Simulation summary

When Ag6TeS2 in C2/c is calculated with r2SCAN, the hole mass (at 9° from c) is 0.14 m_e, the hole mass (along b) is 1.3 m_e and the hole mass (at 9° from the normal to the bc plane) is 5.0 m_e.
When Mn2V3Sb(PO4)6 in P1 is calculated with r²SCAN+U, the hole mass (at 2° from c) is 22 m_e.
When PbRuTeO6 in P312 is calculated with r2SCAN, the hole mass (in the ab plane) is 1.7 m_e.
When RbBrCl in I4/mmm is calculated with r²SCAN+rVV10, the hole mass (in the ab plane) is 5.7 m_e and the hole mass (along c) is 1.1 m_e.
We ran r2SCAN on Sr2WO5 in Cmcm and found that its hole mass (along a) is 3.0 m_e and its hole mass (along c) is 22 m_e.
When RbH3 in R3m is calculated with r2SCAN, the hole mass (in the ab plane) is 13 m_e and the hole mass (along c) is 1.5 m_e.
We ran r2SCAN on Sn4O(PO4)2 in P21/c and found that its hole mass (at 14° from the normal to the ab plane) is 2.4 m_e, its hole mass (along b) is 2.8 m_e and its hole mass (at 14° from a) is 5.3 m_e.
We ran r²SCAN+rVV10 on RbNaSc2Cl8 in R-3 and found that its hole mass (in the ab plane) is 13 m_e and its hole mass (along c) is 3.4 m_e.
We ran r²SCAN+rVV10 on ScGa2Cl5 in C2/c and found that its hole mass (at 8° from [10−1]) is 0.95 m_e, its hole mass (at 26° from [101]) is 6.2 m_e and its hole mass (along b) is 7.5 m_e.
We ran r²SCAN+U on ZnIn2CrF6 in I4/mmm and found that its hole mass (in the ab plane) is 6.0 m_e and its hole mass (along c) is 1.6 m_e.
We ran r²SCAN+U+rVV10 on KAgMnI4 in I-4 and found that its hole mass (in the ab plane) is 4.3 m_e and its hole mass (along c) is 3.1 m_e.
We ran r²SCAN+rVV10 on Na8OBr3Cl3 in R-3m and found that its hole mass (in the ab plane) is 16 m_e and its hole mass (along c) is 4.5 m_e.
When W3MoS8 in P-6m2 is calculated with r²SCAN+rVV10, the hole mass (in the ab plane) is 0.65 m_e and the hole mass (along c) is 1.7 m_e.
We ran r²SCAN+rVV10 on CsTlAg2Br4 in I222 and found that its hole mass (along b) is 0.52 m_e, its hole mass (along a) is 0.61 m_e and its hole mass (along c) is 2.0 m_e.
We ran r2SCAN on K2ZnGe2O6 in C2221 and found that its hole mass (along c) is 2.2 m_e, its hole mass (along a) is 7.0 m_e and its hole mass (along b) is 11 m_e.
We ran r²SCAN+rVV10 on RbBeCl3 in Cmc21 and found that its hole mass (along c) is 1.4 m_e, its hole mass (along a) is 1.9 m_e and its hole mass (along b) is 6.1 m_e.
We ran r²SCAN+rVV10 on Li2Pb3USe6 in C2/m and found that its hole mass (at 12° from c) is 0.53 m_e, its hole mass (at 12° from the normal to the bc plane) is 0.69 m_e and its hole mass (along b) is 0.98 m_e.
We ran r2SCAN on ZnIn2SnF6 in R-3 and found that its hole mass (in the ab plane) is 3.1 m_e and its hole mass (along c) is 0.69 m_e.
We ran r²SCAN+rVV10 on (C12H10O4N2)Cl2 in C2 and found that its hole mass (at 4° from the normal to the bc plane) is 4.6 m_e, its hole mass (along b) is 14 m_e and its hole mass (at 4° from c) is 23 m_e.
We ran r2SCAN on SrTaO2N in Pmn21 and found that its hole mass (along c) is 0.36 m_e, its hole mass (along b) is 1.4 m_e and its hole mass (along a) is 38 m_e.
When Cs2NaGa3F12 in R-3m is calculated with r2SCAN, the hole mass (in the ab plane) is 20 m_e and the hole mass (along c) is 5.6 m_e.
When CsMnPO3F3 in C2221 is calculated with r²SCAN+U, the hole mass (along c) is 32 m_e and the hole mass (along b) is 35 m_e.
We ran r²SCAN+rVV10 on Cs3Re2NCl10 in I4/mmm and found that its hole mass (in the ab plane) is 33 m_e and its hole mass (along c) is 11 m_e.
When Fr2Tl3Br5 in C2/m is calculated with r²SCAN+rVV10, the hole mass (at 10° from the normal to the bc plane) is 1.3 m_e, the hole mass (at 10° from c) is 4.2 m_e and the hole mass (along b) is 5.1 m_e.